scalar-relativistic PBE0 predicts that a free pair of neutral sodium and tungsten atoms (lowest electronic state found, spin-unrestricted) (remark: unlike r2SCAN's) has a difference between the numbers of majority- and minority-spin electrons at 0.6 Å of 1.
scalar-relativistic PBE0 gives an isolated pair of neutral Li and Ba atoms (lowest electronic state found, spin-unrestricted) (remark: unlike r2SCAN's) a difference between the numbers of majority- and minority-spin electrons at 0.1 Å of 1, a difference between the numbers of majority- and minority-spin electrons at 0.5 Å of 1 and a difference between the numbers of majority- and minority-spin electrons at 2.4 Å of 1.
scalar-relativistic r²SCAN gives a free pair of neutral chromium and krypton atoms (lowest electronic state found, spin-unrestricted) a difference between the numbers of majority- and minority-spin electrons at 2.2 Å of 6, a difference between the numbers of majority- and minority-spin electrons at 2.4 Å of 6, a difference between the numbers of majority- and minority-spin electrons at 2.6 Å of 6, a difference between the numbers of majority- and minority-spin electrons at 2.8 Å of 6 and a difference between the numbers of majority- and minority-spin electrons at 3 Å of 6.
scalar-relativistic LDA gives an isolated pair of neutral Lu and Os atoms (lowest electronic state found, spin-unrestricted) (remark: unlike r2SCAN's) a difference between the numbers of majority- and minority-spin electrons at 0.45 Å of 3 and a difference between the numbers of majority- and minority-spin electrons at 0.5 Å of 3.
scalar-relativistic r²SCAN predicts that a free pair of neutral calcium and iridium atoms (lowest electronic state found, spin-unrestricted) has a difference between the numbers of majority- and minority-spin electrons at 0.3 Å of 1, a difference between the numbers of majority- and minority-spin electrons at 0.35 Å of 1, a difference between the numbers of majority- and minority-spin electrons at 0.4 Å of 1, a difference between the numbers of majority- and minority-spin electrons at 0.45 Å of 1, a difference between the numbers of majority- and minority-spin electrons at 0.5 Å of 1 and a difference between the numbers of majority- and minority-spin electrons at 0.6 Å of 1.
scalar-relativistic r²SCAN gives a free pair of neutral beryllium and niobium atoms (lowest electronic state found, spin-unrestricted) (remark: spin-contaminated, so the true ground state's may differ) a difference between the numbers of majority- and minority-spin electrons at 1.5 Å of 1, a difference between the numbers of majority- and minority-spin electrons at 1.6 Å of 3, a difference between the numbers of majority- and minority-spin electrons at 1.8 Å of 5, a difference between the numbers of majority- and minority-spin electrons at 2 Å of 5 and a difference between the numbers of majority- and minority-spin electrons at 2.2 Å of 5.
scalar-relativistic r²SCAN predicts that a free pair of neutral manganese and rubidium atoms (lowest electronic state found, spin-unrestricted) (remark: spin-contaminated, so the true ground state's may differ) has a difference between the numbers of majority- and minority-spin electrons at 1.4 Å of 0.00, a difference between the numbers of majority- and minority-spin electrons at 2.2 Å of 4, a difference between the numbers of majority- and minority-spin electrons at 2.4 Å of 4, a difference between the numbers of majority- and minority-spin electrons at 2.6 Å of 4, a difference between the numbers of majority- and minority-spin electrons at 2.8 Å of 4 and a difference between the numbers of majority- and minority-spin electrons at 3 Å of 4.
scalar-relativistic ωB97M-V gives a free pair of neutral scandium and tellurium atoms (lowest electronic state found, spin-unrestricted) (remark: unlike r2SCAN's) a difference between the numbers of majority- and minority-spin electrons at 1.1 Å of 1 and a difference between the numbers of majority- and minority-spin electrons at 1.5 Å of 1.
scalar-relativistic LDA gives a free pair of neutral oxygen and lead atoms (lowest electronic state found, spin-unrestricted) (remark: unlike r2SCAN's) a difference between the numbers of majority- and minority-spin electrons at 1.1 Å of 0.00.
scalar-relativistic r²SCAN predicts that a free pair of neutral titanium and cesium atoms (lowest electronic state found, spin-unrestricted) has a difference between the numbers of majority- and minority-spin electrons at 2.4 Å of 3, a difference between the numbers of majority- and minority-spin electrons at 2.6 Å of 3 and a difference between the numbers of majority- and minority-spin electrons at 2.8 Å of 3.
scalar-relativistic r²SCAN gives a free pair of neutral boron and cesium atoms (lowest electronic state found, spin-unrestricted) a difference between the numbers of majority- and minority-spin electrons at 1.3 Å of 2, a difference between the numbers of majority- and minority-spin electrons at 1.4 Å of 2, a difference between the numbers of majority- and minority-spin electrons at 1.5 Å of 2, a difference between the numbers of majority- and minority-spin electrons at 1.6 Å of 2, a difference between the numbers of majority- and minority-spin electrons at 1.8 Å of 2 and a difference between the numbers of majority- and minority-spin electrons at 2 Å of 2.
scalar-relativistic PBE0 predicts that a free pair of neutral calcium and gold atoms (lowest electronic state found, spin-unrestricted) (remark: unlike r2SCAN's) has a difference between the numbers of majority- and minority-spin electrons at 0.45 Å of 3.
scalar-relativistic LDA gives a free pair of neutral hafnium and lead atoms (lowest electronic state found, spin-unrestricted) (remark: unlike r2SCAN's) a difference between the numbers of majority- and minority-spin electrons at 1.2 Å of 2 and a difference between the numbers of majority- and minority-spin electrons at 1.5 Å of 0.00.
scalar-relativistic CCSD(T) gives a free pair of neutral zirconium and thallium atoms (lowest electronic state found, spin-unrestricted) (remark: less sure, as one determinant describes the pair poorly; unlike r2SCAN's) a difference between the numbers of majority- and minority-spin electrons at 2.2 Å of 1 and a difference between the numbers of majority- and minority-spin electrons at 2.6 Å of 3.
scalar-relativistic PBE0 gives a free pair of neutral gallium and hafnium atoms (lowest electronic state found, spin-unrestricted) (remark: unlike r2SCAN's) a difference between the numbers of majority- and minority-spin electrons at 2.2 Å of 3.
scalar-relativistic Hartree-Fock predicts that a free pair of neutral iridium and thallium atoms (lowest electronic state found, spin-unrestricted) (remark: unlike r2SCAN's) has a difference between the numbers of majority- and minority-spin electrons at 0.45 Å of 2.